Computed values

| Crystal | Space group | Case | Method | Remark | Work function [eV] |
|---|---|---|---|---|---|
| TiFeCuAl | F-43m | (110) surface, 12.4 Å film | r2SCAN meta-GGA | - | 4.4 |
| (110)-oriented Cu1 Ni1 Te1 surface | F-43m, cubic | 10.2 Å slab | HSE06 hybrid DFT | doubtful | 5.0 |
| Pt1 Ta1 | - | film with its surfaces parallel to the (110) planes, ~9 Å slab cut parallel to {11-22} of the hexagonal parent structure, with Pd occupying the outermost Pt sites | DFT (PBEsol) | - | 4.4 |
| (100)-oriented ordered Zr0.2Ti0.8 surface | I4/m, tetragonal | 13.1 Å slab | HSEsol | - | 3.6 |